{"formula": "a-Al2O3 with a surface OH coverage of 7.2 per nm²", "case": "reaction O-H* + MoOCl4 → O-MoOCl3* + HCl at a full inhibitor layer of aniline (bound by aniline + OH* → C6H6N* + H2O; 4.5 per nm²), 1.11 nm² supercell, gas pressure 10 Pa", "xc": "transition-state theory on r²SCAN+rVV10", "remark": "not checked against measurements; from a constrained structure, not a true saddle; one patch of a glass that a learned potential made; the adsorbed precursor is ionized, so this holds only at about one per cell; the slab has a lower form; with estimated vibrations", "log10 of the net rate per site in s⁻¹, ignoring competing reactions (250 °C)": -24.3, "log10 of the net rate per site in s⁻¹, ignoring competing reactions (400 °C)": -19.0, "log10 of the net rate per site in s⁻¹, ignoring competing reactions (550 °C)": -15.6}
{"formula": "methyl-functionalized amorphous SiO2 (model of SiOCH) with 2.8 Si-CH3/nm² and 1.4 OH/nm²", "case": "reaction O-[C4H12NSi]* + Ru(EtCp)(NC4H4) → O-Ru(NC4H4)* + [C4H12NSi]EtCp (Ru(EtCp)(NC4H4) = (ethylcyclopentadienyl)(pyrrolyl)ruthenium) at a full inhibitor layer of bis(dimethylamino)dimethylsilane (bound by SiMe2(NMe2)2 + H* → SiC4H12N* + C2H7N; 0.7 per nm²), 1.45 nm² supercell, gas pressure 10 Pa", "xc": "transition-state theory on r²SCAN+rVV10", "remark": "not checked against measurements; a higher saddle may lie on the way; no saddle was found; one patch of a glass that a learned potential made; the products lie above the transition state; the slab may have a lower form; with estimated vibrations", "log10 of the net rate per site in s⁻¹, ignoring competing reactions (150 °C)": -40.4, "log10 of the net rate per site in s⁻¹, ignoring competing reactions (250 °C)": -31.8, "log10 of the net rate per site in s⁻¹, ignoring competing reactions (350 °C)": -25.9}
{"formula": "bare Cu(111) slab", "case": "reaction Ru(dmbd)(CO)3 → Ru(dmbd)(CO)2* + CO* (Ru(dmbd)(CO)3 = tricarbonyl(2,3-dimethylbutadiene)ruthenium) at a full inhibitor layer of ethanol (bound by EtOH → C2H5O* + ½ H2; 4.7 per nm²), 1.48 nm² supercell, gas pressure 10 Pa", "xc": "transition-state theory on optB88-vdW//r²SCAN+rVV10", "remark": "not checked against measurements; from a constrained structure, not a true saddle; the inhibitors move aside, over an unknown barrier; the product can fall back, so it assumes a further step that takes 1 s; with estimated vibrations", "log10 of the net rate per site in s⁻¹, ignoring competing reactions (150 °C)": -25.2, "log10 of the net rate per site in s⁻¹, ignoring competing reactions (250 °C)": -23.6, "log10 of the net rate per site in s⁻¹, ignoring competing reactions (350 °C)": -22.4}
{"formula": "bare W(110) slab", "case": "reaction Mo(NMe2)4 → C8H23MoN4* + H* (by C-H scission; Mo(NMe2)4 = tetrakis(dimethylamido)molybdenum) at a full inhibitor layer of acetylacetone (enol) (bound by Hacac → C5H7O2* + ½ H2; 2.7 per nm²), less one molecule per cell,, 1.48 nm² supercell, gas pressure 10 Pa", "xc": "transition-state theory on rev-vdW-DF2//r²SCAN+rVV10", "remark": "not checked against measurements; an unconfirmed saddle; assumes that the H is carried off; its electronic state is in doubt; with estimated vibrations", "log10 of the net rate per site in s⁻¹, ignoring competing reactions (150 °C)": -1.7, "log10 of the net rate per site in s⁻¹, ignoring competing reactions (250 °C)": -2.5, "log10 of the net rate per site in s⁻¹, ignoring competing reactions (350 °C)": -3.1}
{"formula": "hydroxylated monoclinic ZrO2(-111), with 4.5 bridging OH per nm²", "case": "reaction Mo(CO)6 → Mo(CO)5* + CO, 1.33 nm² cell, gas at 10 Pa", "xc": "transition-state theory on ωB97M-V//r²SCAN+rVV10", "remark": "r2SCAN+rVV10 missed its lab check on sticking probabilities", "log10 of the net rate per site in s⁻¹, ignoring competing reactions (150 °C)": -5.8, "log10 of the net rate per site in s⁻¹, ignoring competing reactions (250 °C)": -4.8, "log10 of the net rate per site in s⁻¹, ignoring competing reactions (350 °C)": -4.1, "log10 of the net rate per site in s⁻¹, ignoring competing reactions (450 °C)": -3.5}
{"formula": "a-TiO2 with a surface OH coverage of 4.1 per nm²", "case": "reaction O-H* + TiCl4 → O-TiCl3* + HCl at a full inhibitor layer of aniline (bound by aniline + OH* → C6H6N* + H2O; 2.7 per nm²), less one molecule per cell,, 1.46 nm² supercell, gas pressure 10 Pa", "xc": "transition-state theory on rev-vdW-DF2//r²SCAN+rVV10", "remark": "not checked against measurements; one patch of a glass that a learned potential made; with estimated vibrations", "log10 of the net rate per site in s⁻¹, ignoring competing reactions (150 °C)": 3.1, "log10 of the net rate per site in s⁻¹, ignoring competing reactions (250 °C)": 4.2, "log10 of the net rate per site in s⁻¹, ignoring competing reactions (350 °C)": 4.2}
{"formula": "amorphous Si3N4 with 4.3 NH2 and 4.3 NH per nm²", "case": "reaction N-H* + MoO2(acac)2 → N-MoO2(acac)* + Hacac (MoO2(acac)2 = bis(acetylacetonato)dioxomolybdenum), 2.33 nm² cell, gas at 10 Pa", "xc": "transition-state theory on rev-vdW-DF2//r²SCAN+rVV10", "remark": "this method missed its lab check on sticking probabilities; a lower path may exist; its edge-sharing tetrahedra may be unusually reactive; one patch of a glass that a learned potential made; the slab has a lower form", "log10 of the net rate per site in s⁻¹, ignoring competing reactions (150 °C)": 1.2, "log10 of the net rate per site in s⁻¹, ignoring competing reactions (250 °C)": 0.4, "log10 of the net rate per site in s⁻¹, ignoring competing reactions (350 °C)": -0.2, "log10 of the net rate per site in s⁻¹, ignoring competing reactions (450 °C)": -0.5}
{"formula": "bare Ru(0001) slab", "case": "reaction [C6H17N2Si]* + HfI4 → I* + [C6H17N2Si]HfI3* at a full inhibitor layer of bis(dimethylamino)dimethylsilane (bound by SiMe2(NMe2)2 → SiC6H17N2* + ½ H2; 1.9 per nm²), 1.57 nm² supercell, gas pressure 10 Pa", "xc": "transition-state theory on optB88-vdW//r²SCAN+rVV10", "remark": "not checked against measurements; a higher saddle may lie on the way; an unconfirmed saddle; the product can fall back, so it assumes a further step that takes 1 s; with estimated vibrations", "log10 of the net rate per site in s⁻¹, ignoring competing reactions (150 °C)": -2.0, "log10 of the net rate per site in s⁻¹, ignoring competing reactions (250 °C)": -3.5, "log10 of the net rate per site in s⁻¹, ignoring competing reactions (350 °C)": -5.3}
{"formula": "O-terminated TiN(111) with 1 ML O on the sites of the next N layer and H on 1/3 of the O atoms", "case": "reaction [C5H13O2Si]* + Ru(tmm)(CO)3 → [C5H13O2Si]Ru(tmm)(CO)2* + CO (Ru(tmm)(CO)3 = tricarbonyl(trimethylenemethane)ruthenium) at a full inhibitor layer of trimethoxy(propyl)silane (bound by Si(nPr)(OMe)3 + H* → SiC5H13O2* + CH4O; 1.8 per nm²), 1.62 nm² supercell, gas pressure 10 Pa", "xc": "transition-state theory on r²SCAN+rVV10", "remark": "not checked against measurements; with estimated vibrations", "log10 of the net rate per site in s⁻¹, ignoring competing reactions (150 °C)": -18.5, "log10 of the net rate per site in s⁻¹, ignoring competing reactions (250 °C)": -15.1, "log10 of the net rate per site in s⁻¹, ignoring competing reactions (350 °C)": -12.7}
{"formula": "a-HfO2 with a surface OH coverage of 6.7 per nm²", "case": "reaction O-H* + HfCp2Me2 → O-Hf(C5H5)2Me* + CH4 (HfCp2Me2 = bis(cyclopentadienyl)dimethylhafnium) at a full inhibitor layer of acetylacetone (enol) (bound by Hacac + OH* → C5H7O2* + H2O; 3.3 per nm²), less one molecule per cell,, 1.19 nm² supercell, gas pressure 10 Pa", "xc": "transition-state theory on r²SCAN+rVV10", "remark": "not checked against measurements; a higher saddle may lie on the way; a spectator ligand has slipped on or left its metal; an unconfirmed saddle; one patch of a glass that a learned potential made; the separated products may be too high; with estimated vibrations", "log10 of the net rate per site in s⁻¹, ignoring competing reactions (150 °C)": -24.8, "log10 of the net rate per site in s⁻¹, ignoring competing reactions (250 °C)": -20.5, "log10 of the net rate per site in s⁻¹, ignoring competing reactions (350 °C)": -17.7}
{"formula": "a-Ta2O5 with a surface OH coverage of 4.7 per nm²", "case": "reaction O-H* + Ru(tmm)(CO)3 → O-Ru(CO)3(tmm·H)* (Ru(tmm)(CO)3 = tricarbonyl(trimethylenemethane)ruthenium) at a full inhibitor layer of (dimethylamino)trimethylsilane (bound by SiMe3(NMe2) + H* → SiC3H9* + C2H7N; 3.9 per nm²), less one molecule per cell,, 1.27 nm² supercell, gas pressure 10 Pa", "xc": "transition-state theory on optB88-vdW//r²SCAN+rVV10", "remark": "not checked against measurements; one patch of a glass that a learned potential made; the product can fall back, so it assumes a further step that takes 1 s; the slab has a lower form; with estimated vibrations", "log10 of the net rate per site in s⁻¹, ignoring competing reactions (150 °C)": -19.1, "log10 of the net rate per site in s⁻¹, ignoring competing reactions (250 °C)": -18.2, "log10 of the net rate per site in s⁻¹, ignoring competing reactions (350 °C)": -17.6}
{"formula": "bare Mo(110) slab", "case": "reaction MoCl5 → MoCl4* + Cl* at a full inhibitor layer of diethyl disulfide (bound by Et2S2 → 2 C2H5S*; 2.6 per nm²), 1.54 nm² supercell, gas pressure 10 Pa", "xc": "transition-state theory on rev-vdW-DF2//r²SCAN+rVV10", "remark": "not checked against measurements; an upper limit; the adsorbed precursor is ionized, so this holds only at about one per cell; the inhibitors move aside, over an unknown barrier; with estimated vibrations", "log10 of the net rate per site in s⁻¹, ignoring competing reactions (250 °C)": 4.1, "log10 of the net rate per site in s⁻¹, ignoring competing reactions (400 °C)": 4.1, "log10 of the net rate per site in s⁻¹, ignoring competing reactions (550 °C)": 4.0}
{"formula": "bare Co(0001)", "case": "reaction Ru(EtCp)2 → C14H17Ru* + H* (by C-H scission; Ru(EtCp)2 = bis(ethylcyclopentadienyl)ruthenium), 0.84 nm² cell, gas at 10 Pa", "xc": "transition-state theory on rev-vdW-DF2//r²SCAN+rVV10", "remark": "this method missed its lab check on sticking probabilities; a lower, reacted state exists; assumes that the H is carried off; crowded by its periodic images; the saddle may be that of another motion; with estimated vibrations", "log10 of the net rate per site in s⁻¹, ignoring competing reactions (150 °C)": 3.8, "log10 of the net rate per site in s⁻¹, ignoring competing reactions (250 °C)": 3.0, "log10 of the net rate per site in s⁻¹, ignoring competing reactions (350 °C)": 2.3, "log10 of the net rate per site in s⁻¹, ignoring competing reactions (450 °C)": 1.9}